First-principles data

Formula  Space group  Method  Remark  Band-gap deformation potential ∂E_g/∂ln V calculated with HSE06 [eV]  Pressure coefficient of the HSE06 band gap [meV per GPa]
Cs2ErInBr6  P2_1/c  HSE06, on r²SCAN+rVV10's cells  4f levels left out  4.14  -256.3